DFT results

* Nb₄WGe₃ [I4/mcm]: PBEsol E_form -0.47 eV atom⁻¹